DFT results

According to DFT (r2SCAN), triclinic PdGe12Si16P3 (#1) has a Pd magnetic moment of 0.09 μB. According to DFT (r2SCAN), TaCoRhGa (F-43m) has a Ta magnetic moment of 0.06 μB, a Co magnetic moment of 1.64 μB and a Rh magnetic moment of 0.33 μB. At the r2SCAN+U level, rhombohedral CoMn3O8 (#166) shows a Co magnetic moment of 1.08 μB and a Mn magnetic moment of 2.69 μB. At the r2SCAN+U level, orthorhombic Sr4MnPdO8 (#65) shows a Mn magnetic moment of 2.60 μB and a Pd magnetic moment of 0.07 μB.